At the r2SCAN+rVV10 level, rhombohedral Ga2SeS2 [R3m] shows a calculated minimum vertical gap between the valence and conduction bands of 1.42 eV.

According to r2SCAN, Li5CuS3 [P4/nmm] has a density ρ of 2.39 g/cm3, an E_hull (compound itself excluded from the hull) of 20 meV atom⁻¹ and an E_coh of 3.57 eV atom⁻¹.

At the r2SCAN level, La2LuAl3 [P63/mmc] shows a volume of 25.3 Å3/atom.

At the r2SCAN level, monoclinic Ti2VC2 [C2/m] shows a density ρ of 4.90 g/cm3, an E_hull (compound itself excluded from the hull) of 74 meV atom⁻¹, an E_coh of 6.62 eV atom⁻¹ and a density of states at the Fermi level of 0.48 per eV per atom.

At the r2SCAN+rVV10 level, rhombohedral thallium bismuth selenide [R-3m] shows a density ρ of 7.83 g/cm3, an E_hull (compound itself excluded from the hull) of 90 meV atom⁻¹ and an E_coh of 2.99 eV atom⁻¹.

At the r2SCAN+rVV10 level, orthorhombic Mg3SbAs [Pnma] shows an enthalpy of formation of -0.62 eV atom⁻¹.

At the r2SCAN level, orthorhombic platinum manganese [Imma] shows a largest local moment of 4.03 μ_B, a magnetization of 0.00 T, a magnitude of the spin polarization at the Fermi level of 0.0 % and an energy gain of the FM state over the most stable alternative spin configuration of -194 meV per magnetic atom. Experiment gives MnPt (ordered) an ordered moment of 4.3 μB (for Mn, neutron diffraction).

According to r2SCAN, monoclinic BaB2O3F2 [P21] has a density ρ of 4.65 g/cm3, an E_hull (compound itself excluded from the hull) of -14 meV atom⁻¹ and an E_coh of 6.29 eV atom⁻¹.

At the r2SCAN level, rhombohedral Tl2Sn2S5 [R3] shows a density ρ of 4.92 g/cm3, an E_hull (compound itself excluded from the hull) of 57 meV atom⁻¹ and an E_coh of 3.27 eV atom⁻¹. Experiment gives Tl2Sn2S5 (monoclinic, C2/c) a density of 5.73 g/cm³ (calculated from X-ray cell).

According to PBE, cubic DyNi4In [F-43m] (remark: 4f moments left out) has a magnetic moment per atom of 0.00 μ_B/atom.

According to r2SCAN+U, monoclinic CsAgFeF6 [C2/c] has a calculated minimum vertical gap between the valence and conduction bands of 1.11 eV.

According to r2SCAN, tetragonal Na2GaH5 [I-42d] has a compression modulus of 14 GPa.